| Formula | Case | Functional | Remark | Ionization energy [eV] |
|---|---|---|---|---|
| WS<sub>2</sub> | free-standing 2D crystal, two layers, turned 180°, S over S | optB88-vdW | - | 5.71 |
| InGaS<sub>2</sub> | free-standing 2D crystal, two layers, turned 180°, S over S | DFT-HSE06 | doubtful | 6.42 |
| InGaSSe | free-standing 2D crystal | r²SCAN+D3(BJ) | doubtful | 6.61 |
| BiAsSe<sub>2</sub>Te | free-standing 2D crystal, two layers, turned 180°, Te over Se | DFT (LDA) | doubtful | 5.73 |
| MoS<sub>2</sub> | free-standing 2D crystal, two layers, turned 180°, S over S | DFT-HSE06 | - | 6.14 |
| Sb<sub>2</sub>SeTe<sub>2</sub> | free-standing 2D crystal, two layers, parallel, Se over a deeper Te | DFT-HSE06 | doubtful | 4.62 |
| WSSe | free-standing 2D crystal, two layers, turned 180°, Se over S | LDA+SOC | doubtful | 5.79 |
| CoCl<sub>2</sub> | free-standing 2D crystal, two layers, parallel, Cl over a deeper Cl | rev-vdW-DF2 | - | 6.39 |
| GeC | free-standing 2D crystal, two layers, parallel, C over C | rev-vdW-DF2 | - | 4.86 |
| BP | free-standing 2D crystal | r²SCAN+rVV10 | - | 5.26 |
| ScSbTe<sub>3</sub> | free-standing 2D crystal | PBE+D3(BJ) | doubtful | 4.43 |
| PbI<sub>2</sub> | free-standing 2D crystal | DFT (LDA) | - | 6.38 |
| TiS<sub>2</sub> | free-standing 2D crystal, two layers, turned 180°, S over S | SCAN | - | 5.95 |
| VPO<sub>3</sub> | free-standing 2D crystal | DFT-PBE | doubtful: a missing or small moment may come from starting with too little spin, or none | 5.05 |
| Bi<sub>2</sub>SeTe<sub>2</sub> | free-standing 2D crystal, two layers, turned 180°, Te over Se | DFT-r2SCAN | doubtful | 6.00 |
| ZrSSe | free-standing 2D crystal, two layers, parallel, S over Se | DFT (LDA) | doubtful | 6.00 |